r²SCAN predicts that the complex formed by a N self-interstitial and Sn at the Ga position (Nᵢ–Sn_Ga) in α-GaN (in its lowest form at each charge) (remark: the pair may not be bound; not checked against measurements) has a lowest principal value of the elastic dipole (positive if it expands the crystal) (charge +1, Fermi level at the valence band top) of 15.9 eV, a middle principal value of the elastic dipole (positive if it expands the crystal) (charge +1, Fermi level at the valence band top) of 21.7 eV and a highest principal value of the elastic dipole (positive if it expands the crystal) (charge +1, Fermi level at the valence band top) of 33.0 eV.
HSE06 gives O on C's site next to S on C's site in 4H-SiC in P63mc (in its lowest form at each charge) (remark: not checked against measurements) a lowest principal value of the elastic dipole (positive if it expands the crystal) (charge 0) of 8.2 eV, a middle principal value of the elastic dipole (positive if it expands the crystal) (charge 0) of 20.4 eV and a highest principal value of the elastic dipole (positive if it expands the crystal) (charge 0) of 34.4 eV.